[PET-OMat-S+D3(BJ) (machine-learned potential)] SnGeSe4 in P1 (remark: doubtful: the cell and its end members may not have kept one structure): enthalpy of mixing ΔH_mix from the Fdd2 end members GeSe2 and SnSe2 = 6.275 meV per atom
[DFT (PBEsol)] Sn5GeSe12 in C2: enthalpy of mixing ΔH_mix from the Fdd2 end members GeSe2 and SnSe2 = 2.947 meV per atom, directionally averaged hole effective mass (harmonic mean) = 2.044 m_e